Simulation summary

At the r²SCAN level, CaCuIn2 [Cmcm] shows a bulk modulus of 58 GPa.
At the r²SCAN level, Ti2Te [C2/m] shows a bulk modulus of 70 GPa.